Calculated properties

Calculations on TaVWMo [F-43m, No. 216] with DFT (r2SCAN) yield a minimum Ta–V interatomic distance of 2.73 Å, a minimum V–Mo interatomic distance of 2.73 Å and a minimum W–Mo interatomic distance of 2.73 Å. Calculations on BiHfTaO6 [P-31c, No. 163] with DFT (r2SCAN) yield an elastic shear modulus of 69.7 GPa, a Young modulus of 181 GPa, a Poisson's ratio of 0.30, a density of 8.93 g/cm³, an incompressibility K of 138 GPa and a universal anisotropic index of 0.65.